Simulation summary

CsYHf$_{2}$O$_{6}$ in P4/mmm; MACE-MPA-0 (machine-learned potential); mean atomic volume 14 Å³ per atom